Calculated properties

Hf₂CrN₂ (#139) / r2SCAN / net magnetic moment μ: 0.46 μB/atom
Rh₂FeSc (#225) / r2SCAN / net magnetic moment μ: 1.15 μB/atom
Sr2SiO4 (I4/mmm) / r2SCAN / net magnetic moment μ: 0.00 μB/atom
CoBiBa₂O₅ (#40) / r²SCAN+U / net magnetic moment μ: 0.00 μB/atom
alpha-BeCl2 (Ibam) / r2SCAN / net magnetic moment μ: 0.00 μB/atom
Ti2AuIn (I4/mmm) / PBEsol / net magnetic moment μ: 0.00 μB/atom
sodium metaniobate (NaNbO₃) (#57) / r2SCAN / net magnetic moment μ: 0.00 μB/atom
Ga₄CoV₄Ta (#83) / r2SCAN / net magnetic moment μ: 0.00 μB/atom
ZnAl2SiN4 (Pc) / r2SCAN / net magnetic moment μ: 0.00 μB/atom
MnCs₂H₉ (#194) / r2SCAN / net magnetic moment μ: 0.00 μB/atom
Bi₂AgSbO₆ (#4) / r²SCAN+rVV10 / net magnetic moment μ: 0.00 μB/atom
WC-type molybdenum mononitride / r2SCAN / net magnetic moment μ: 0.00 μB/atom
PbOs2O6 (P-31m) / HSE06 / net magnetic moment μ: 0.00 μB/atom
MnSi (P4/mmm) / r2SCAN / net magnetic moment μ: 0.00 μB/atom [observed: MnSi (P213): saturation moment per atom = 0.2 μB (magnetization measurement)]
LiKO₂ (#12) / r2SCAN / net magnetic moment μ: 0.00 μB/atom
CrYS₃ (#62) / r2SCAN (remark: the magnetic order is undecided) / net magnetic moment μ: 0.60 μB/atom
BiGeS₄ (#18) / r2SCAN / net magnetic moment μ: 0.00 μB/atom
Ag₄PdLi (#12) / r2SCAN / net magnetic moment μ: 0.00 μB/atom
Hf2MnIn (P4/mmm) / r2SCAN / net magnetic moment μ: 0.00 μB/atom
BeZn₂Se₃ (#144) / r²SCAN+rVV10 / net magnetic moment μ: 0.00 μB/atom
Fe₂LaSbO₆ (#36) / r2SCAN / net magnetic moment μ: 0.00 μB/atom
Cr₁₂O₁₇ (#5) / r²SCAN+U / net magnetic moment μ: 0.00 μB/atom
Ru₂ZrO₆ (#162) / r2SCAN / net magnetic moment μ: 0.00 μB/atom
InCu₆ (#156) / r2SCAN / net magnetic moment μ: 0.00 μB/atom
LaCa₃As₃ (#161) / r²SCAN+rVV10 / net magnetic moment μ: 0.00 μB/atom
Mo₂ScFeMg₂O₈ (#51) / r²SCAN+U / net magnetic moment μ: 0.00 μB/atom
Cu2SnO4 (P-1) / r²SCAN+U / net magnetic moment μ: 0.00 μB/atom
MgC (#136) / r²SCAN+rVV10 / net magnetic moment μ: 0.00 μB/atom
half-Heusler MnIrSb (F-43m) / r2SCAN (remark: the magnetic order is undecided) / net magnetic moment μ: 1.15 μB/atom [observed: saturation moment per atom = 1.27 μB (C1_b half-Heusler)]
luzonite Cu₃AsS₄ / r²SCAN+rVV10 / net magnetic moment μ: 0.00 μB/atom
Fe2MoO6 (Pbcn) / r2SCAN / net magnetic moment μ: 0.00 μB/atom
Pt₂Co₄Ba (#147) / r2SCAN (remark: the magnetic order is undecided) / net magnetic moment μ: 1.06 μB/atom